crystal, symmetry, system, theory, remark, result
AgZn4, I4/mmm, "neutral Ag vacancy, 25-atom cell", AM05, -, density of states within about 0.4 eV of the Fermi energy 0.272 states/eV per atom
Mn2Pt5Zn, -, "(100)-oriented slab, approx. thickness: 8 Å, orientation: {110} (parent cubic basis), substitution: Fe for outermost Mn", BEEF-vdW, -, density of states within about 0.2 eV of the Fermi energy 0.657 states/eV per atom; spin polarisation near the Fermi level -14.31 %; maximum atom-resolved spin moment 3.806 Bohr magnetons
Y2Ta3NbGe4, C222, -, SOGGA, doubtful: it includes the strain energy of another functional's geometry, mixing enthalpy with respect to I4/mmm YTa2Ge2 and I4/mmm YNb2Ge2 -0.029 meV atom⁻¹
Sm2CN2O2, P-3m1, -, r2SCAN, doubtful: it includes the strain energy of another functional's geometry, enthalpy of formation -2.17 eV/atom
Cd3Hg2ZnS6, P3m1, "neutral V(Hg) (site 2 of 2), vs. pure elements, 48 atoms/cell", PET-OMat-S (machine-learned potential), -, E_form 1.90 eV
Ca2MgPt4Al3, P-4m2, "Zn(Mg), 1-in-4 replacement", HSE06, -, density of states within about 0.4 eV of the Fermi energy 0.334 states/eV per atom
MgRh2Pt, P4/mmm, "neutral Rh vacancy, 32-atom cell, from the pure elements", HSE06, doubtful: it includes the strain energy of another functional's geometry, E_form 1.71 eV
Ir5Pd, P-3m1, "(10-10) surface plane, film thickness 9.4 Å", PBEsol, -, density of states within about 0.2 eV of the Fermi energy 1.182 states/eV per atom